First-principles data

1. α-cristobalite SiO2(101) with 4.9 single silanols per nm², reaction O-BCl2* + N2H4 → O-BCl(NHNH2)* + HCl (co-reactant's ligand exchange; following O-H* + BCl3 → O-BCl2* + HCl; the grafted B is bonded to one O of the surface), 1.63 nm² cell: r²SCAN+rVV10 (remark: not checked against measurements) initial-state adsorption energy ΔE_ads (negative if energetically favourable) -1.77 eV, reaction energy from separated reactants to separated products -0.34 eV, energy of reaction ΔEr at the most favourable site studied (reactants and products both separated) -0.75 eV